Computed values

the gas-phase dissociation TaF4(OiPr)⁻ → TaF4 + OiPr⁻ | ωB97M-V//ωB97X-D3(BJ) (remark: not checked against measurements) | fragmentation energy at 0 K: 3.79 eV
t-phase HfO₂ (P42/nmc) with 6.25% Al (cation-site basis) and 1.56% compensating O vacancies (O-site basis), in-plane cell vectors of the polar phase's (001) plane scaled by +3% biaxial strain, own orientation of lowest energy, one special quasi-random Hf₃₀Al₂O₆₃ cell | r2SCAN+rVV10 (remark: the tetragonal cell is distorted, and is tetragonal only on average) | cell volume per cation: 34.51 Å^3 | average in-plane normal stress, (σ1 + σ2)/2, tension positive: 8.0 GPa
nickel monosilicide (Pnma), Si–vacancy pair on the Ni sublattice | RPBE + transition-state theory with r2SCAN vibrations (remark: the same calculation in r2SCAN missed its lab check on diffusion in compounds; a lower path may exist) | log10 of the defect diffusion coefficient along the b axis in cm²/s at 300 °C: -17.7
isolated Se⁰–Ta⁰ atom pair, different orbitals for different spins, lowest state found | scalar-relativistic r2SCAN | net number of unpaired electrons at 0.35 Å: 1 | net number of unpaired electrons at 0.4 Å: 1 | net number of unpaired electrons at 0.45 Å: 1 | net number of unpaired electrons at 0.5 Å: 1 | net number of unpaired electrons at 0.6 Å: 1 | net number of unpaired electrons at 0.7 Å: 1